Computed values

- alpha-Ga2O3 (R-3c), zinc interstitial defect (Zn_i), +2 charge state, excluding phonon scattering by free carriers, isotropic average: r2SCAN + T-matrix and Boltzmann transport (remark: this method missed its lab check on dopants that give free carriers; the defect's scattering is probably a little low) defect density threshold for 10% suppression of κph at room temperature 4e+19 per cm³, defect density threshold for 50% suppression of κph at room temperature 7.2e+20 per cm³
- bixbyite In2O3, sodium interstitial defect (Na_i), defects of charge +1, ignoring scattering from mobile carriers: r2SCAN + T-matrix and Boltzmann transport (remark: this method missed its lab check on dopants that give free carriers; the defect's scattering is probably a little low) defect density threshold for 10% suppression of κph at room temperature 1.2e+20 per cm³
- cubic ZnSe, nitrogen substituting for selenium (NSe), defects of charge -1, ignoring scattering from mobile carriers: HSE06 (partly with r2SCAN force constants) + T-matrix and Boltzmann transport (remark: the same calculation in r2SCAN missed its lab check on dopants that give free carriers; the defect's scattering is probably a little low) defect density threshold for 10% suppression of κph at room temperature 3.8e+19 per cm³, defect density threshold for 50% suppression of κph at room temperature 7e+20 per cm³